Computed values

Calculations on the reaction Rh(MeCp)(chd)* → Rh(cyclo[C(CH2)CHCHCHCH])(chd)* + H* on Rh(111) precovered with 1.3 (MeCp) per nm² (1.57 nm² cell, chd: 1,3-cyclohexadiene) with optB88-vdW//rev-vdW-DF2 (remark: the same calculation in rev-vdW-DF2 missed its lab check on clean surfaces' barriers; any barrier to entering the layer is left out) yield a transition-state energy referenced to the vapor-phase reactant of -0.58 eV.
With DD-PBE0 on HSE06 geometries, we obtain for the Al_La-Y_La associate in A-type La2O3 (charge +1, spin 1/2, about C1 symmetry, nucleus: La with 7 O at 2.33 to 3.17 Å, 3.17 Å from the atom with the most spin) (remark: a lower, rearranged state exists; the isotropic part lacks core polarization) a ¹³⁹La Fermi contact hyperfine coupling of -8.55 MHz and a b(¹³⁹La) (A∥ = a_iso + 2b) of 2.02 MHz.
With ωB97M-V/SMD//B3LYP-D4, we obtain for the second transition state in the aqueous cleavage of the Si-O bond of Si(OH)3-OAl(OH)3⁻ (a cluster model of a silicate of Al) by F⁻ (3 further explicit waters, etchant at 1 mol/L, associative path; at this point: H transfer) (remark: continuum solvation is poor at so high a charge) a Wiberg bond index of the Si–O bond to the leaving group of 0.45, an IAO-derived charge of the silicon center of 1.90 e and an IAO partial charge of the leaving oxygen atom of -0.95 e.
With optB88-vdW//rev-vdW-DF2, we obtain for the reaction MoO2Cl2* → MoOCl2* + O* on Si-terminated Mo3Si(110) precovered with 5.9 I per nm² (1.35 nm² cell) (remark: the same calculation in rev-vdW-DF2 missed its lab check on clean surfaces' barriers; the barrier may be far too high, as the path may not begin at the reactant's lowest pose; the saddle has no imaginary mode on a rigid slab; the layer rearranges into a higher form than its reference, and a lower one may exist; it binds differently on the clean surface) a ΔE_TS relative to the clean surface (gas-phase reference for both) of 2.25 eV.
Calculations on [Ce(C3H5O3)(H2O)7]2+ in water (tricapped trigonal prismatic, doublet, ligand bound by 1 alcohol OH and 1 carboxyl O, protonated at coordinated alcohol O; ligand, in any protonation state: L-lactate) with B3LYP-D4/C-PCM with no outer waters yield a harmonic wavenumber of the highest-frequency mode of 3839 1/cm.
Calculations on an O vacancy in the interfacial region between an amorphous Al2O3 film and the ZnO(11-20) substrate (d = 2.1 Å from interface 1 into a-Al2O3, local coordination 3 × Al) with HSE06 hybrid DFT (remark: one site in one model) yield a net magnetic moment (spin only) in charge state 0 of 0.00 Bohr magnetons and a d(Al–Al), shortest across the vacancy in the 0 charge state of 2.47 Å.
With HSE06 on r2SCAN geometries, we obtain for a Ga atom (bonded to 5 O at 1.89 to 1.98 Å) in amorphous indium-gallium oxide (1:5 In:Ga) (quenched, defect-free, sample ID 7) (remark: such values missed their lab check; a learned potential made the glass) a ⁷¹Ga quadrupolar coupling constant C_Q of -17.3 MHz.
Calculations on an O atom (of a hydroxyl; neighbours Zn at 2.01 Å (which has 4 O), Zn at 2.02 Å (4 O), Zn at 2.04 Å (4 O); H at 0.979 Å; 0.98 Å from the defect) at interstitial H (charge +1; as a hydroxyl; nearest metals Zn at 2.5 Å, Zn at 2.5 Å, In at 2.7 Å, Zn at 2.7 Å and In at 3.0 Å) in In-Ga-Zn oxide (amorphous, 2:1:3 metal atomic ratio) with r2SCAN with half a core hole (remark: such values missed their lab check; a learned potential made the glass) yield a ΔE_onset (O K-edge XAS, relative to the same atom without the defect) of 2.87 eV and a shift in the center of gravity of the O K-edge absorption relative to the same atom without the defect of 1.60 eV.
Calculations on interstitial H (charge 0; as unbonded H; nearest metals Zn at 2.4 Å, Ga at 2.6 Å, Ga at 2.7 Å, Ga at 2.7 Å and Ga at 2.8 Å) in amorphous gallium-zinc oxide (5:1 Ga:Zn) with r2SCAN meta-GGA (remark: not checked against measurements; a learned potential made the glass; this form is never the stable one in HSE06) yield a standard deviation of the full EPR spectrum due to In, Ga and H hyperfine splittings of 22.5 mT, a second-moment width √M_2 of the full In, Ga and H ESR hyperfine envelope omitting the nucleus with the largest share of M_2 of 2.8 mT and a spin participation number divided by the number of atoms in the cell (N ≈ 170) of 0.017.
Calculations on a surface Zr atom (bonded to 6 O, and to I of the adsorbate; 1.4 Å below the adsorbate-free surface's top heavy atom; one of 4 alike) beside intact adsorbed HfI4 on bare monoclinic ZrO2(-111) (coverage 0.75 per nm²) with PBEsol ΔSCF on r2SCAN+rVV10 geometries (remark: its lab check passed, but had no case like this; less sure for a transition metal in a compound) yield a Zr 3d5/2 binding energy shift relative to the substrate peak of -0.22 eV.
With r2SCAN+rVV10//rev-vdW-DF2, we obtain for the reaction SiH3N(CH3)2* → N(CH3)2* + SiH3* on Si-terminated tetragonal WSi2(112) precovered with 12.9 O per nm² (1.24 nm² cell) (remark: the same calculation in rev-vdW-DF2 missed its lab check on clean surfaces' barriers; the surface itself rearranges; may include a further rebuilding of the surface; it binds differently on the clean surface) a ΔE_TS relative to the clean surface (gas-phase reference for both) of 1.09 eV.
Calculations on the reaction ZrCpCl3* → ZrCl3* + (Cp)* on Si-terminated ZrSi2(021) (axes c < a < b) with harmonic transition-state theory on optB88-vdW//rev-vdW-DF2 (remark: the same calculation in rev-vdW-DF2 missed its lab check on barriers) yield a log10(k_f/s⁻¹) at 200 °C of -2.1, a log10(k_f/s⁻¹) at 300 °C of 0.6, a log10(k_f/s⁻¹) at 400 °C of 2.6, a log10 of the reverse reaction rate per site in s⁻¹ at unit coverages and 300 °C of 1.1 and a log10 of the probability of reaction per surface impingement from the gas at 300 °C of -4.2.
With DD-PBE0 on HSE06 geometries, we obtain for the B_N-Mg_B associate in h-BN (measured cell parameters, net charge +2, electron spin 1/2, defect symmetry close to Cs) a total spin population on the B atoms of 0.74 electrons, a total spin population on the Mg atoms of 0.07 electrons and a total spin population on the N atoms of 0.20 electrons.
With rev-vdW-DF2, we obtain for bond cleavage in adsorbed CH2C yielding CHC* + H* on the Mo/Si termination of tetragonal MoSi2(110) (remark: a much lower path may exist) a TS C···H distance (bond cleavage) of 1.64 Å, a magnitude of the TS imaginary frequency with the slab atoms held fixed of 899 1/cm, a q_ads(TS), net Bader charge of -1.66 e and a ZPVE correction to the forward barrier height of -0.18 eV.
Calculations on Cu in an interstitial site at the intrinsic (111) stacking fault in AlP [F-43m, no. 216] (q = +1, with respect to the lowest-energy bulk site on the polar fault's low-energy side) with r2SCAN (VASP) (remark: not checked against measurements; uncertain by about 0.005 eV from the potential step across the fault) yield a relative energy of the site coordinated by 4 Al and 6 P atoms, 11.4 Å from the fault centre towards the anion-terminated face of 0.714 eV.
With r2SCAN+rVV10, we obtain for vacancy-compensated Gd-doped Pca2₁ Hf0.5Zr0.5O2, Gd on 12.5% of cation sites and vacancies on 3.12% of O sites (film constrained in plane to the (111) net of the polar phase, biaxially strained by -2%, own lowest-energy orientation, alloy modeled by one Hf14Zr14Gd4O62 SQS) a Gd effective coordination number of 6.9, an average length of bonds to Gd of 2.312 Å, a Hf effective coordination number of 6.5, an average length of bonds to Hf of 2.113 Å, a Zr effective coordination number of 6.6 and an average length of bonds to Zr of 2.135 Å.
With optB88-vdW//rev-vdW-DF2, we obtain for cleavage of SiH2Cl2* into SiHCl2* and H* on CsCl-structured RuSi(110) with Ru/Si termination and 7.2 preadsorbed Cl per nm² (0.97 nm² of surface per periodic cell) (remark: the same calculation in rev-vdW-DF2 missed its lab check on clean surfaces' barriers; the layer rearranges into a higher form than its reference, and a lower one may exist; the surface itself rearranges) an activation energy (E_a) relative to the adsorbed reactant state of 0.20 eV.
With r2SCAN meta-GGA, we obtain for the Mo_In-V_In associate in bixbyite In2O3 (In sites with 6 O ligands, mean bond length 2.19 Å, and 6 O ligands, mean bond length 2.19 Å, net spin moment 0 μB when the charge is +2 and 1 μB when it is +1, metastable geometry at charge +1) (remark: one charge is never the lowest (negative U); the host also self-traps holes; from an extrapolated curve; such barriers missed their lab check, and real ones can be far lower) a nonradiative hole capture barrier in the Marcus approximation, charge state +1 before capture of 0.13 eV.
With PBEsol on rescaled r2SCAN geometries, we obtain for cleavage through a sheet of interstitial H in the (0001) plane of SiC [P63mc] (4H polytype, 6.1 H per nm² or 1 per 2 primitive cells of the plane, neutral cell, cut between atomic planes 1.89 Å apart, with Si outermost on one side and C on the other) (remark: not checked against measurements) a critical stress σ_c for rigid cleavage, estimated at the r²SCAN peak-stress opening of 26.3 GPa and a relative change in cohesive strength vs. the pure crystal (estimated at the r2SCAN peak-stress separation) of -52.6 %.
Calculations on the reaction O-WF4(OH)* + H2O → O-WF3(OH)2* + HF (co-reactant's ligand exchange; following O-H* + WF6 → O-WF5* + HF and then O-WF5* + H2O → O-WF4(OH)* + HF; the grafted W is bonded to one O of the surface) on α-cristobalite SiO2(101) with 4.9 single silanols per nm² (1.63 nm² cell) with RPBE//r2SCAN+rVV10 (remark: r2SCAN+rVV10 missed its lab check on barriers) yield an E(TS) − E(adsorbed reactants) of 1.32 eV, a ΔE‡ relative to separated reactants of 0.90 eV and a reverse energy barrier from the product state before desorption of 0.79 eV.
With rev-vdW-DF2//r2SCAN+rVV10, we obtain for the etch step *Zn + *SH + HF(g) + H2O(g) → *Zn-F + H2O(g) + H2S(g) (HF turning SH into H2S, with H2O as the proton's relay) on ZB ZnS(110) with H2S at one per top Zn site, one in three dissociated to SH and H (simulation cell with a 1.22 nm² cross-section parallel to the surface) (remark: not checked against measurements; the product is barely a minimum; the reference surface relaxed to a lower form) a final-state energy before desorption, relative to the separated reactants of -0.02 eV.
Calculations on the band of the antisymmetric Hf-N stretch of N bonded to two C and Hf (mixed with the rock of CH3 bonded to N; one mode per cell) at the reacting site after the step N-H* + Hf(NMe2)4 → N-Hf(NMe2)3* + HNMe2 on β-Si3N4(0001) with 6.0 NH2/nm² and 6.0 NH/nm² (cell covering 1.5 square nanometres) with DFT (PBEsol) (remark: not checked against measurements; the product may have lower forms; less sure, as it couples to atoms that were held) yield an I_IR per cell (E ⊥ surface) of 6.9 km/mol.
With r2SCAN meta-GGA, we obtain for cleavage fracture on (110) planes in BaSnO3 [Pm-3m, no. 221] (cubic perovskite (Pm-3m)) (remark: this method missed its lab check; may depend on the slab's thickness; leaves out plastic flow and lattice trapping) a mode I Griffith fracture toughness of 0.87 MPa m^0.5.
Calculations on gaseous HfMeCl3 (name: trichloro(methyl)hafnium) with binary-encounter-Bethe (BEB) theory on G0W0 levels//ωB97X-D3(BJ) (remark: not checked against measurements) yield a peak electron-impact total ionization cross section (TICS) of 17.4 Å² and an E(σ_max) for electron-impact ionization of 69 eV.
With binary-encounter-Bethe (BEB) theory on G0W0 levels//ωB97X-D3(BJ), we obtain for gaseous SiH3(iBu) (name: isobutylsilane) (remark: not checked against measurements) a total EI cross section (12 eV) of 0.157 Å², a total EI cross section (15 eV) of 1.93 Å², a total EI cross section (20 eV) of 5.85 Å², a total EI cross section (30 eV) of 11.4 Å², a total EI cross section (50 eV) of 15.6 Å² and a total EI cross section (70 eV) of 16.3 Å².
Calculations on the reaction Ru(C6H6)(chd)* → Ru(cyclo[CCHCHCHCHCH])(chd)* + H* on Ru(10-15) precovered with 1.2 chd per nm² (1.69 nm² cell, chd: 1,3-cyclohexadiene) with RPBE//rev-vdW-DF2 (remark: an adsorbate's ring lies on the surface, and has nearly left its metal) yield an activation energy (E_a) relative to the adsorbed reactant state of 1.06 eV.
Calculations on the gas-phase ion-pair formation e⁻ + In(OH)(Me-amd)2 → In(Me-amd)2⁺ + OH⁻ + e⁻ (Me-amd: N,N'-dimethylacetamidinato) with r2SCAN-D4//ωB97X-D3(BJ) (remark: not checked against measurements) yield a thermochemical reaction threshold ΔE(0 K) of 7.11 eV.
With HSE06 on r2SCAN geometries, we obtain for Ga substituting for Al at an undissociated basal screw dislocation in AlN [P6_3mc, no. 186] (Burgers vector 1/3⟨11-20⟩, line along ⟨11-20⟩, core structure: shuffle set, in the middle of a six-membered ring, one defect per 12.4 Å of line) (remark: the same calculation in r2SCAN missed its lab check in Si) a defect–dislocation interaction energy, attraction counted as positive, Fermi energy 0.27 eV above the valence band edge of 0.22 eV and a defect–dislocation interaction energy, attraction counted as positive, Fermi energy 5.28 eV above the valence band edge of 1.37 eV.
With r2SCAN with HSE06 band edges, we obtain for a B_i center in MgZnO2 [Pmc2_1, no. 26] (ordered alloy) (remark: a lower state may be missing; such peaks were too low in GaN) a photoluminescence peak energy for radiative recombination of a valence-band hole with the defect in charge state +1 of 0.99 eV.
With r2SCAN+rVV10, we obtain for the ligand transfer F* + SiHCl(CH3)2 → Cl* + SiHF(CH3)2, which hands Cl to a top Sn atom (originally bonded to 5 O and 1 F) on fluorinated rutile SnO2(110), with 9.3 F per nm² (1.29 nm² cell) (remark: sensitive to the slab's thickness) a change in zero-point energy from the adsorbed state to the transition state of 0.00 eV, a ΔZPE‡ (separated reactants → TS) of 0.01 eV, a ΔZPE_ads (before reaction) of 0.02 eV and a zero-point energy correction to the reaction energy, from separated reactants to separated products of 0.00 eV.
With optB88-vdW//rev-vdW-DF2, we obtain for bond scission in adsorbed SiFI2 yielding SiI2* + F* on the Ni/Si termination of NiSi(010) (Miller indices for b < a < c) (remark: the same calculation in rev-vdW-DF2 missed its lab check; further bonds break past the saddle) an activation energy (E_a) relative to the adsorbed reactant state of 0.47 eV.
With harmonic transition-state theory on RPBE//rev-vdW-DF2, we obtain for the reaction AlCpI* → AlI* + (Cp)* on Al-terminated NiAl(100) (remark: the barrier may be far too high, as the path may not begin at the reactant's lowest pose; further bonds break past the saddle) a log10 of the reverse reaction rate per site in s⁻¹ at unit coverages and 300 °C of -1.7.